{"compound": "intragranular diffusion of B in bulk Mo", "method": "RPBE", "remark": "the same calculation in r2SCAN missed its lab check", "relative energy of substitutional B, referenced to the most stable B state there [eV]": 0.39, "energy difference between interstitial B and the most stable state of B there [eV]": 0.00}
{"compound": "boundary diffusion of B in fcc Cu along the Σ11 (113)[1-10] symmetric tilt boundary", "method": "PBEsol", "remark": "the same calculation in r2SCAN missed its lab check", "relative energy of substitutional B, referenced to the most stable B state there [eV]": 0.98, "energy difference between interstitial B and the most stable state of B there [eV]": 0.00}